## orthorhombic dirubidium disulfide (Rb2S2) (Immm, #71)
r2SCAN+rVV10 results
E_f: -1.09 eV atom⁻¹